Q: What does rev-vdW-DF2 give for the formation of 2 NH₂* from N₂H₄* on Rh(211) at a precoverage of 2.8 CH₂CHCH₂ nm⁻² (surface cell area 1.07 nm²) (remark: this method missed its lab check on clean surfaces' barriers; any barrier to entering the layer is left out)?
A: The apparent activation barrier, referenced to the gas-phase reactant is -0.82 eV.

Task: estimate the rev-vdW-DF2//r2SCAN+rVV10 result for the reaction HCl(g) → Cl* + H* (dissociative adsorption) at two atoms of one trimer (bare As and bare As) on clean InAs(111)B-(2×2) surface (1.92 nm² surface cell) (remark: r2SCAN+rVV10 missed its lab check on barriers; a lower path may exist).
Answer: transition-state energy relative to the adsorbed state 1.16 eV, transition-state energy relative to the separated reactants 0.90 eV and reverse reaction barrier 0.04 eV

Task: estimate the r2SCAN+rVV10 result for NaCl-type ZnO with 4.17% Na and 4.17% Al substitution on the cation sublattice (zero external stress, random alloy modelled by one Zn₄₄Na₂Al₂O₄₈ SQS).
Answer: V per cation 19.23 Å3

Q: What does r2SCAN give for Rh migration by the vacancy mechanism in V2AlC (P63/mmc) (on Al's site, paired with a vacancy of Al) (remark: this method missed its lab check)?
A: The extrinsic diffusion activation energy (fixed vacancy concentration) is 1.07 eV.

Task: estimate the binary-encounter-Bethe (BEB) theory on G0W0 levels//ωB97X-D3(BJ) result for gaseous Si(NEt2)(OMe)2 (name: (diethylamido)dimethoxosilicon) (remark: not checked against measurements).
Answer: electron-impact ionisation rate coefficient for Maxwellian electrons at kT = 2 eV 8e-16 m³/s, electron-impact ionisation rate coefficient for Maxwellian electrons at kT = 3 eV 5.6e-15 m³/s, electron-impact ionisation rate coefficient for Maxwellian electrons at kT = 5 eV 3.5e-14 m³/s and electron-impact ionisation rate coefficient for Maxwellian electrons at kT = 10 eV 1.8e-13 m³/s

Task: estimate the r2SCAN + Landauer transport result for B at the Σ = 9 (114)[11̄0] symmetric tilt grain boundary in fcc Ir (interstitial impurity, 3.19 impurity atoms per nm²) (remark: this method missed its lab check on pure metals' clean boundaries; a lower structure may exist; may not be converged).
Answer: solute contribution to the specific grain boundary resistance -0.018 fΩ m², resistance-area product 0.532 fΩ m², mean electron reflection probability 52.2 % and Landauer conductance per unit area 0.9805 ×10¹⁵ S/m²

Task: estimate the HSE06 result for the tellurium-vacancy pair (Te_As–V_Ga) in CuAu-I ordered InGaAs₂ (P4̄m2) (ordered alloy, ground-state structure in each charge state) (remark: not checked against measurements).
Answer: lowest diagonal component of the elastic dipole tensor in its principal axes, for charge state -2 and a Fermi level at the valence band edge (positive if it swells the crystal) -2.9 eV, P2 (principal elastic dipole components ordered P1 ≤ P2 ≤ P3, positive = expansive), q = -2, EF = E_VBM -2.6 eV and P1 in the -2 charge state for EF = Ev (elastic dipole principal values ordered P1 ≥ P2 ≥ P3, positive for dilatation of the crystal) 0.5 eV

Task: estimate the HSE06 on r2SCAN geometries result for an O atom (bonded to 1 In and 2 Ga; to 2 In and 2 Ga without the defect; 2.47 Å from the defect) at interstitial H (charge -1; as a hydroxyl; nearest metals Ga at 2.3 Å, Ga at 2.5 Å, Ga at 2.5 Å, Ga at 2.6 Å and In at 3.0 Å) in In-Ga-O in the amorphous phase (In:Ga at. ratio 1:2) (remark: such values missed their lab check; a learned potential made the glass; metals trap two of the electrons, and in HSE06 such forms are almost never as stable as charge +1; includes a lasting rearrangement of the glass).
Answer: C_Q(¹⁷O) 4.29 MHz